Calculated properties

| crystal | space group | theory | result |
|---|---|---|---|
| monoclinic K₃Y₂US₆ | C2/m | r2SCAN+rVV10 shifted to the HSE06 gap | refractive index at 589 nm (along b) 1.96; refractive index at 589 nm (along a) 1.96; refractive index at 589 nm (perpendicular to the ab plane) 2.09 |
| Lu2FeTiO6 | P-1 | r2SCAN+U | distance to the next valence band of its spin 1.00 eV |
| trigonal RaSr₂O₃ | P-3m1 | DFT (r2SCAN) | mean Bader basin volume (Ra) 26.6 Å³; mean Bader basin volume (Sr) 17.6 Å³; mean Bader basin volume (O) 17.7 Å³ |
| monoclinic FrFe₂Cl₆ | C2 | r2SCAN+U+rVV10 shifted to the HSE06 gap | refractive index at 589 nm (at 17° from a) 1.77; refractive index at 589 nm (at 27° from c) 1.81; refractive index at 589 nm (along b) 1.82 |